First-principles data

According to r2SCAN+rVV10, Rb6SnCl8 [R-3] has a nearest-neighbour Sn–Cl distance of 2.85 Å and a nearest-neighbour Rb–Cl distance of 3.26 Å.
At the r2SCAN level, Cr2GaC [P63/mmc] shows an ε2^inter(0.5 eV) of 25, an ε2^inter(0.75 eV) of 33, an ε2^inter(1 eV) of 44, an ε2^inter(1.25 eV) of 35, an ε2^inter(1.5 eV) of 22 and an ε2^inter(2 eV) of 21.
According to r2SCAN, CuSrAs₂ [I4/mmm] has an occupation n_3d per Cu atom of 9.7, a Cu 3d-band center vs. EF (occupied states) of -2.90 eV, an occupation n_4s per As atom of 1.8, an As 4s-band center vs. EF (occupied states) of -10.59 eV, an occupation n_4p per As atom of 4.1 and an As 4p-band center vs. EF (occupied states) of -2.62 eV.
According to r2SCAN+rVV10, SmTlP₂Se₆ [P2₁] has a rigidity modulus of 15.0 GPa, an E-modulus of 38.4 GPa, a Poisson ratio of 0.28, a density of 5.64 g/cm^3, an incompressibility K of 28.8 GPa and a universal anisotropy of 0.47.
At the r2SCAN level, MoZrBaN₄ [P2₁/m] shows a Zr quadrupolar coupling magnitude of 39.9 MHz, a highest ν_NQR(Zr) of 11.9 MHz, a Vzz at the Mo nucleus of -12.4 ×10²¹ V/m², a Mo-site field-gradient asymmetry parameter of 0.24, a Mo quadrupolar coupling magnitude of 6.59 MHz and a highest ν_NQR(Mo) of 1.95 MHz.
At the r2SCAN level, LaBTeO₅ [Pbca] shows a Vzz at the La nucleus of 5.59 ×10²¹ V/m², a La-site field-gradient asymmetry parameter of 0.91, a La quadrupolar coupling magnitude of 27.8 MHz, a highest ν_NQR(La) of 5.43 MHz, a Vzz at the B nucleus of 2.61 ×10²¹ V/m² and a B-site field-gradient asymmetry parameter of 0.38.
According to r2SCAN, SrScRh4 [F-43m] has a first-neighbor distance r(Rh–Rh) of 2.64 Å, a nearest-neighbour Sc–Rh distance of 3.10 Å and a nearest-neighbour Sr–Rh distance of 3.11 Å.
At the r2SCAN level, V₂BiEuO₈ [I-4m2] shows a ΔE to next VB (same spin) of 0.12 eV.
At the r2SCAN level, AmAl₃SrO₇ [Cmm2] shows a net magnetic moment μ of 0.00 μB/atom.
According to r2SCAN, BiHf₄SbAs₂ [P-6m2] has a 400–700 nm absorption cross section per volume of a sphere in water in the small-particle limit of 12 μm²/μm³ and a 700–1350 nm absorption cross section per volume of a sphere in water in the small-particle limit of 6.0 μm²/μm³.
According to r2SCAN, Ba2InIrO6 [Fm-3m] has a Ba 5d contribution to N(EF) in states per eV per Ba atom of 0.080, an In 5s contribution to N(EF) in states per eV per In atom of 0.002, an In 5p contribution to N(EF) in states per eV per In atom of 0.038, an Ir 5d contribution to N(EF) in states per eV per Ir atom of 2.19 and an O 2p contribution to N(EF) in states per eV per O atom of 0.27.
According to r2SCAN, YNb2Ga4 [I4/mmm] has a real part ε1 of the complex permittivity for 633 nm light of 8.2 and an ε″(633 nm) of 17.
According to r2SCAN, Hg₃Na₄CsF₁₂ [Im-3] has a formation enthalpy of -2.23 eV atom⁻¹.
At the r2SCAN level, CuPt₃Sc₄ [R-3m] shows a real part ε1 of the complex permittivity for 633 nm light of -5.5 and an ε″(633 nm) of 6.3.
At the r2SCAN level, SnPt₆Ni₂ [C2/m] shows a formation enthalpy of -0.19 eV atom⁻¹.
At the r2SCAN shifted to the HSE06 gap level, barium selenate (BaSeO₄) [Pnma] shows a RI at 589 nm (along a) of 1.77, an index of refraction along b at a wavelength of 589 nm of 1.74 and a refractive index at 589 nm for light polarized along c of 1.75.